DFT results

With VASP (LDA), we obtain for P-doped Si (60 nm, 2.6×10²⁰ cm⁻³) on B-doped Si (1×10¹⁷ cm⁻³) annealed for 0.08 s at 1150 °C an anneal-induced dopant drive-in of 13.3 nm, a resistance per square of 93.4 Ω/sq, a dopant profile abruptness at the junction of 1.31 nm/decade and an electrically active impurity concentration at the surface of 24.2 10¹⁹ cm⁻³.

With our DFT code (PBEsol), we obtain for 20 nm of Si with 4×10²⁰ cm⁻³ As on 1×10¹⁸ cm⁻³ Ga, after 0.02 s at 1200 °C an anneal-induced dopant drive-in of 2.76 nm, a resistance per square of 311 Ω/sq, a dopant profile abruptness at the junction of 0.403 nm/decade and an electrically active impurity concentration at the surface of 19.4 10¹⁹ cm⁻³.